Simulation summary

At the DD-PBE0 on HSE06 geometries level, O on C's site next to a vacancy of Si in 4H-SiC [P63mc] (4H polytype, charge 0, spin 1, on the hexagonal site of C and the quasi-cubic site of Si, about Cs symmetry) (remark: such values missed their lab check; not corrected for spin contamination) shows a DSS of 1724 MHz and an unsigned ZFS E value (electron spin dipolar term only) of 244 MHz.

According to r2SCAN on HSE06 geometries, a vacancy of C in C [Fd-3m] (charge -2, spin 1, about C3v symmetry) (remark: such values missed their lab check; not corrected for spin contamination) has a DSS of 3218 MHz and an unsigned ZFS E value (electron spin dipolar term only) of 0.00 MHz.

According to HSE06, B on Si's site next to N on O's site in alpha-quartz SiO2 [P3221] (charge 0, spin 1, about C1 symmetry) (remark: such values missed their lab check; the ground state is unsure; HSE06, which gave the structure, may spread the hole too far; not corrected for spin contamination; values under 150 MHz may be the supercell's) has a DSS of 49081 MHz and an unsigned ZFS E value (electron spin dipolar term only) of 133 MHz.